Simulation summary

| Crystal | Method | Remark | Segregation energy, E_seg, with respect to the most stable bulk site in Ir (negative for attraction) [eV] |
|---|---|---|---|
| carbon grain boundary diffusion in fcc iridium at the Σ9 (114)[1-10] symmetric tilt GB | RPBE | the same calculation in r2SCAN missed its lab check | -1.56 |